First-principles data

## WCoNi2 (space group I4/mmm)
r²SCAN results
remark: doubtful: the cells may be in different spin or electronic states, so their differences needn't come from the stated change
D(E) averaged from about 0.2 eV below to about 0.2 eV above EF: 0.783 states/eV per atom

## LaPtRhGe2, (100) film, thickness ≈ 8 Å, indices referred to the ordered cell, Ir substituted for the outermost Pt
HSE results
calculated bandgap: 0.00 eV

## Ca3NiCu (space group P21/m)
r²SCAN results
D(E) averaged from about 0.4 eV below to about 0.4 eV above EF: 0.531 states/eV per atom

## PbCdSTe (space group Pmm2), neutral S vacancy (next to 2 Cd and 4 Pb), 32-atom cell, from the pure elements
MS1 results
remark: doubtful: it includes the strain energy of another functional's geometry
formation energy: 1.47 eV

## CdI2-type nickel dioxide, point defect Ge_O, 1 of 18 replaced
r2SCAN50 results
calculated max. energy gap near EF: 4.484 eV
calculated energy separation between the highest filled and lowest empty states: 4.484 eV

## Ba3In2Bi4 (space group C2/m)
PET-OMAD-S (machine-learned potential) results
V/N: 37.3 Å3/atom

## Mg2YPd4Al (space group R-3m)
GGA-PBEsol results
D(E) averaged from about 0.2 eV below to about 0.2 eV above EF: 0.407 states/eV per atom
isotropic shear modulus μ (Hill approximation): 33.51 GPa
Young's modulus (Voigt–Reuss–Hill average): 91.28 GPa
elastic stiffness constant C11: 180.3 GPa
elastic stiffness constant C12: 85.71 GPa
elastic stiffness constant C13: 79.99 GPa

## SrCa2Zn2, (100) film, about 9 Å thick (on the ordered crystal's own axes), with Li for the outermost Ca
GGA-PBEsol results
calculated bandgap: 0.00 eV

## Ag2CrBr6 (space group R-3)
r2SCAN+rVV10+SOC results
magnetic moment per atom: 0.23 μB per atom

## CaHfIrGa (space group F-43m)
vdW-DF results
calculated bandgap: 1.07 eV

## InSbSe2 (space group R-3m)
HSE results
calculated bandgap: 0.00 eV

## ZrTa2Pt2Se10 (space group P3m1), neutral Ta vacancy (site 2 of 2), 45-atom cell, from the pure elements
vdW-DF2 results
remark: doubtful: it includes the strain energy of another functional's geometry
formation energy: 1.97 eV